First-principles data

## GB diffusion of Co in bcc Nb (along the Σ5(210)[001] STGB)
r2SCAN meta-GGA results
remark: this method missed its lab check; may depend on the cell's width
migration barrier of the Co interstitial or interstitialcy (along [1-20]): 2.44 eV